Computed values

compound	symmetry	system	functional	result
aluminium nitride (AlN)	P6_3mc	Ge on Al's site at the threading edge (a-type) dislocation, Burgers vector 1/3⟨11-20⟩, line along [0001], glide plane (1-100), core structure: 4 ring, one defect per 10.0 Å of line	r²SCAN	nearest-neighbour distance of Ge in the bulk, charge state +1 1.87 Å; q_Löwdin(Ge), bulk, defect charge +1 1.27 e
gallium(III) arsenide (GaAs)	F-43m	Ge on Ga's site at the perfect screw dislocation, Burgers vector 1/2⟨110⟩, line along ⟨110⟩, core structure: glide set, reconstructed with a double period, one defect per 16.0 Å of line	r²SCAN	nearest-neighbour distance of Ge in the bulk, charge state +1 2.46 Å; q_Löwdin(Ge), bulk, defect charge +1 0.25 e
palladium (Pd)	Fm-3m	Ge on Pd's site at the 1/2⟨110⟩ edge dislocation, Burgers vector b = 1/2⟨110⟩, ξ = ⟨112⟩, glide on (111), linear defect density of 1 per 9.5 Å	PBEsol	distance between Ge and its closest neighboring atom at the core 2.51 Å; Loewdin partial charge of the germanium atom at the dislocation core -0.32 e; lowest-energy site to core center distance 3.8 Å; ΔV/V (Voronoi) of its most favorable site in the clean core -2.2 %
Nb	Im-3m	Ge on Nb's site at the 1/2⟨111⟩ screw dislocation, Burgers vector 1/2⟨111⟩, line along ⟨111⟩, one defect per 8.5 Å of line	PBEsol	dNN(Ge) in the bulk 2.81 Å; Löwdin atomic charge on Ge (bulk) -0.50 e
carbon (C)	Fd-3m	Ge on C's site at the 30° Shockley partial, Burgers vector 1/6⟨112⟩, line along ⟨110⟩, glide plane (111), core structure: glide set, with its core atoms paired along the line, one defect per 10.1 Å of line	r²SCAN	dNN(Ge) at the dislocation core, q = 0 1.76 Å; q_Löwdin(Ge) at the dislocation core, defect charge q = 0 1.02 e; core-centre distance of the minimum-energy site, charge 0 1.8 Å; percentage excess in Voronoi volume, in the pristine core, at its preferred site in charge state 0 8.4 %